Within r2SCAN meta-GGA, Ca2AgGe3 (Fddd) is found to have a DOS at the Fermi level of 0.19 per eV per atom.

HfZr5 (P-62m) was studied in r2SCAN meta-GGA, where its DOS at the Fermi level equals 0.75 per eV per atom.

Within r2SCAN meta-GGA, AlMn3Zr2 (P6_3/mmc, no. 194) is found to have a DOS at the Fermi level of 0.72 per eV per atom.

Within r2SCAN+rVV10, Ba3Bi2Sn2 (C2/m, no. 12) is found to have a DOS at the Fermi level of 0.28 per eV per atom.

Within r2SCAN meta-GGA, cobalt(II) sulfide (P6_3/m, no. 176) is found to have a DOS at the Fermi level of 0.36 per eV per atom.

AsCuGeHf (P4/nmm, no. 129) was studied in r2SCAN meta-GGA, where its DOS at the Fermi level equals 0.13 per eV per atom.

Within r2SCAN meta-GGA, Sr2Ni5Ga4 (Fmmm) is found to have a DOS at the Fermi level of 0.52 per eV per atom.

La2InAl5 (Amm2) was studied in r2SCAN meta-GGA, where its DOS at the Fermi level equals 0.33 per eV per atom.